Computed values

| formula | space group | system | theory | remark | result |
|---|---|---|---|---|---|
| rhombohedral Ba2 Rh2 Zn1 | R$\bar{3}$m | (11$\bar{2}$0)-oriented surface, 6.7 Å film | LDA | doubtful: it includes the strain energy of another functional's geometry | surface energy 0.9 J/m² |
| Ba2AgAuAs2 | P-6m2 | - | PET-OMat-S (machine-learned potential) | - | bulk modulus 49 GPa |
| AgAsO3 | C2/m | - | PBEsol | - | shortest distance between two atoms 1.845 Å |
| monoclinic C4 Ga1 Ti8 | C2/m | Mn atom occupying a Ti lattice site (site 2 of 2), 1 in 16 | r2SCAN | - | density of states within about 0.4 eV of the Fermi level 0.577 states/eV per atom |